Computed values

crystal & symmetry & case & functional & result \\
\hline
Sc5HfN5 & C2/m & external pressure of 9 GPa & r²SCAN & density of states within about 0.4 eV of the Fermi level 0.265 states/eV per atom \\
Ag8In3Sn & R3m & - & r²SCAN+SOC & density of states within about 0.4 eV of the Fermi level 0.327 states/eV per atom \\
TiVO4 & Pmmm & - & PBEsol & density of states within about 0.4 eV of the Fermi level 0.401 states/eV per atom; spin polarisation near the Fermi level 81.20 %; largest spin moment on one atom 0.996 μB; energy relative to the I41md order 6.191 meV/atom \\
Ti2V2Si4As3P & I4mm & - & r²SCAN & density of states within about 0.4 eV of the Fermi level 0.339 states/eV per atom; shear modulus (Hill average) 112.0 GPa; Young's modulus (Hill average) 268.3 GPa; elastic constant C11 342.5 GPa; elastic constant C12 36.47 GPa; elastic constant C13 64.82 GPa \\